Calculated properties

| compound | case | method | remark | result |
|---|---|---|---|---|
| O vacancy with added 2 H near the interface of SiO2 on the polar faces of 4H-SiC | depth 0.7 Å from interface 2 into amorphous SiO2, 4H-SiC C face (000-1) | HISS | one site in one model; one charge is only metastable; the passivant doesn't stay bonded at the defect; its depth differs with its charge; the same calculation in HSE06 missed its lab check | ε(+2/0) − E_VBM, 4H-SiC -0.46 eV; ε(+1/0) − E_VBM, 4H-SiC -2.81 eV |
| the gas-phase oxidative addition Rh(hfac)(CO) + H2O → RhH(hfac)(OH)(CO) | hfac: hexafluoroacetylacetonate | ωB97M-V//ωB97X-D3(BJ) | this method missed its lab check on activation energies | activation enthalpy ΔH‡ at 298 K for the singlet pathway from isolated reactants 18.1 kJ/mol |